First-principles data

r2SCAN meta-GGA gives the (101) face of La₂Mn₃ZnGe₄ [P4₂/mcm] a work function of 3.98 eV. r2SCAN meta-GGA gives the (10-12) surface of theta-Ni2Si [P63/mmc] (no spin) a work function of 4.97 eV. As measured, Ni2Si (Pnma) has a work function of 4.94 eV. r2SCAN meta-GGA gives the (011) surface of MgAu2In2 [Pmmn] a work function of 4.22 eV. r2SCAN meta-GGA gives the (10-1) surface of Ti3Nb2Mo [P21/m] a work function of 4.52 eV. r2SCAN meta-GGA gives the (201̄) face of Ag₃CdIn [P2₁/m] a work function of 4.26 eV. RPBE gives the (101̄0) face of NiAuIn₂ [P3̄m1] (spin-unpolarized) a work function of 3.77 eV. r2SCAN meta-GGA predicts that the (212) face of HfNiRh₂ [P4/mmm] has a work function of 4.30 eV. r2SCAN meta-GGA gives the (001) face of Pt₅ZnAs [P4/mmm] a work function of 5.26 eV. r2SCAN meta-GGA predicts that the (10-11) surface of Zr2VRe3 [P63/mmc] has a work function of 3.47 eV. DFT (PBEsol) gives the (211) face of dizirconium silicide (Zr₂Si) [I4/mcm] a work function of 4.07 eV. r2SCAN meta-GGA predicts that the (130) face of LaPO [Cmcm] has a work function of 3.63 eV. r2SCAN meta-GGA gives the (001) face of Zr₂NiGe₂ [C2/m] (spin-unpolarized) a work function of 4.59 eV.